First-principles data

With SevenNet-l3i5 (machine-learned potential), we obtain for magnesium platinum oxide (Mg2PtO4) (Cmmm) (remark: without LO-TO splitting) a top zone-centre optical mode of 579 1/cm.
With PBEsol, we obtain for intermetallic RhSn2 (Fm-3m) (remark: without LO-TO splitting) a top zone-centre optical mode of 164 1/cm.
With PBEsol, we obtain for LaTi2GaC (P4/mmm) (remark: without LO-TO splitting) a top zone-centre optical mode of 542 1/cm.
Calculations on ordered GeS0.5Te0.5 (Pmn21) with rVV10 (remark: without LO-TO splitting) yield a top zone-centre optical mode of 286 1/cm.
Calculations on sodium lithium bismuth bromide (NaLi2BiBr6) (R3) with WC (remark: without LO-TO splitting) yield a top zone-centre optical mode of 268 1/cm.
With PBEsol, we obtain for CdHg5S4Te2 (P3m1) (uniaxially strained by +3% along [11-20], zero transverse strain) (remark: without LO-TO splitting) a top zone-centre optical mode of 262 1/cm.
With PBEsol, we obtain for CsCl-type NiAl ([001], [110] shear strain component = +4.5%) (remark: without LO-TO splitting) a top zone-centre optical mode of 335 1/cm.
Calculations on SrSiF6 (Fm-3m) (on the lattice of SrTiF6) with PBEsol (remark: without LO-TO splitting) yield a top zone-centre optical mode of 641 1/cm.